DFT results

DFT (PBEsol) gives YAlTaNbO8 [P2] an electron effective mass m* of 3.23 m0.
DFT-LDA predicts that δ-GaSe [P63mc] (-0.5% uniaxial strain along [11-20]) has an electron effective mass m* of 0.10 m0. Experiment gives unstrained GaSe (hexagonal, P63/mmc) an electron mass of 0.5 m_e (in the basal plane).